Simulation summary

| formula | space group | theory | formation energy [eV/atom] |
|---|---|---|---|
| Y₂Co₃Ru | No. 166 | r²SCAN | -0.17 |
| MnSc₂In₂Al₃O₁₂ | No. 187 | r²SCAN | -2.90 |
| YIn₃O₆ | No. 148 | r²SCAN | -2.32 |
| MgBO₂F | No. 121 | r²SCAN | -2.92 |
| Ba₃SrCu₂Se₄ | No. 4 | r²SCAN | -1.81 |
| TaB₆ | No. 164 | r²SCAN | -0.16 |
| monoclinic NaNiO₂ | - | r²SCAN | -1.40 |
| Cu₃CdMnSbO₆ | No. 5 | r²SCAN+U | -1.30 |
| K4FeTe3 | P21/m | HSE | -0.99 |
| L10 CoPt | - | r²SCAN | -0.14 |
| K₄Fe₃GaO₈ | No. 9 | r²SCAN+U | -1.85 |
| GeMoO₅ | No. 46 | r²SCAN | -1.90 |
| Na2Zr2As2O | I4/mmm | r²SCAN | -1.47 |
| Fe₂MoO₆ | No. 2 | r²SCAN+U | -1.69 |
| Fe₁₁O₁₆ | No. 186 | r²SCAN+U | -1.66 |
| Al₆Ge | No. 38 | r²SCAN | 0.03 |